Calculations on pyrophanite (manganese titanate) in No. 148 with r2SCAN+U yield a net moment of 0.00 μB/atom.
With Boltzmann equation in r2SCAN+U, we obtain for Ta₂V₄O₉ in No. 165 (temperature: 300, grain: 50) (remark: without scattering by spins) a mean lattice thermal conductivity at 300 K by the Boltzmann equation in r2SCAN+U of 11.24 W/(m K), a lattice thermal conductivity in its worst direction at 300 K by the Boltzmann equation in r2SCAN+U of 10.23 W/(m K), a ratio of the best direction's lattice thermal conductivity to the worst's at 300 K by the Boltzmann equation in r2SCAN+U of 1.15 and a mean lattice thermal conductivity in r2SCAN+U at 300 K in grains of 50 nm of 4.0 W/(m K).
With r²SCAN, we obtain for PtAl₃O₆H₂ in No. 164 a net moment of 0.00 μB/atom.
Calculations on Na₂Hf₃O₆(O₂) in No. 11 with r2SCAN0 yield a calculated band gap of 5.78 eV.
With HSE, we obtain for LuCoTe in No. 216 a calculated least direct gap of 1.37 eV.
With strained cells' stresses (r2SCAN+rVV10), we obtain for AgInTe₂ (silver indium telluride) in No. 122 a longitudinal modulus, as AMSET was given it of 63 GPa.
Calculations on Ta₂WSi₆(110) in No. 139 with r2SCAN+rVV10 yield a surface energy of 2.65 J/m2.
Calculations on Ca2TeBrCl in R3m with Meep, on r2SCAN with the gap of HSE06 yield a wire-grid extinction ratio at 193 nm of 34.5 dB and a wire-grid transmittance at 193 nm of 26 %.
With r²SCAN, we obtain for W₄Fe₅B₆ in No. 127 a density of 11.92 g/cm³, an energy above competing phases of 11 meV/atom, a cohesive energy of 6.48 eV/atom and a states at Fermi level of 0.31 per eV per atom.
With HSE, we obtain for monoclinic scandium oxyfluoride in No. 14 (temperature: 300) a lattice thermal conductivity along c at 300 K by the Boltzmann equation in HSE06 of 8.52 W/(m K).
With AMSET without the carriers' screening of phonons (r2SCAN's bands fitted to HSE06's, with spin-orbit coupling), we obtain for CdSb₂ in No. 98 (temperature: 300, bands: hse06, carriers: holes, doping: 19) a mobility of holes at 300 K by AMSET of 213 cm²/(V s), a mobility of holes at 300 K by AMSET along the second-best axis of 160 cm²/(V s), a share of polar phonons in the pure crystal's scattering of holes at 300 K of 98 %, a rate at which polar phonons scatter holes in the pure crystal at 300 K of 28.2 per ps, a mobility with 10¹⁹ holes per cm³ at 300 K by AMSET of 142 cm²/(V s) and a conductivity with 10¹⁹ holes per cm³ at 300 K by AMSET of 228 S/cm.
Calculations on Li₂CrTi₉N₁₂ in No. 65 (wavelength: 633, thickness: 10) with r²SCAN yield a least plasma energy over polarisations of 3.23 eV, a ratio of the second-greatest to the greatest of the three principal plasma energies of 0.89, a reflectance at 633 nm of 25 %, a plasmonic quality −ε1/ε2 at 633 nm of 0.00, a lightness L* of 60 and a redness a* of 0.00.
Calculations on Bi₁₃Sb₂ in No. 12 with r2SCAN+rVV10 yield a net moment of 0.00 μB/atom.
Calculations on ordered Cs₀.₇₅K₀.₂₅Se(011) in No. 71 with r2SCAN+rVV10 (remark: may be polar) yield a surface energy of 0.32 J/m2.
With r²SCAN, we obtain for Dy₂MgTiO₆(010) in No. 6 a surface energy of 1.19 J/m2.
With HSE, we obtain for Mg₂W₃O₈ in No. 186 a calculated least direct gap of 3.09 eV and a calculated band gap with spin-orbit coupling of 2.96 eV.